| Compound | Space group | Functional | Formation energy [eV atom⁻¹] |
|---|---|---|---|
| Na₃CrP₂ | Ibam | r²SCAN+rVV10 | -0.5 |
| Li2CaGe | P63/mmc | r2SCAN | -0.4 |
| Lu₆Ir₂Al | Immm | r2SCAN | -0.7 |
| Mn₃As₂ | F4̄3m | r2SCAN | -0.4 |
| Rb₃Mo₇S₁₄F₃ | C2/m | r²SCAN+rVV10 | -1.4 |
| Ni3OsO6 | R3 | r2SCAN | -1.1 |
| LiTl2FeCl6 | P4/mbm | r²SCAN+U+rVV10 | -1.3 |
| BaPdTe | P63/mmc | r2SCAN | -1.4 |
| NbMoBe4 | P63mc | r2SCAN | -0.3 |
| Br | Cmce | r²SCAN+rVV10 | 0.0 |
| LaRhSn₂ | Cmcm | r2SCAN | -0.8 |
| Sr₅Sn₃ | I4/mcm | PBE | -0.6 |
| LiMn₂Br₆ | P1 | r²SCAN+rVV10 | -1.2 |
| GaCr₃O₆ | R3 | PBE | -1.9 |
| BiSc₂Se₃I₃ | Pmmn | r²SCAN+D4 | -1.3 |
| Cr₅ReB₄ | Amm2 | r2SCAN | -0.3 |